Calculated properties

Within PBEsol, the tin molybdenum tungsten oxide Sn2MoWO10 in Pm (remark: doubtful: the cell and its end members may not have kept one structure) is found to have an energy of mixing from SnWO5 and SnMoO5 in the Pmc21 structure of 0.458 meV/atom.